First-principles data

monoclinic V47BiN24 (#8) by r2SCAN -> calculated band gap 0.00 eV
Ni3Ir (Pnma) by r2SCAN -> calculated band gap 0.00 eV